First-principles data

Q: What does r2SCAN give for GaZnZr in #65?
A: The enthalpy of formation is -0.49 eV per atom.

Task: estimate the r2SCAN result for Ag4Yb in #87.
Answer: calculated E_gap 0.00 eV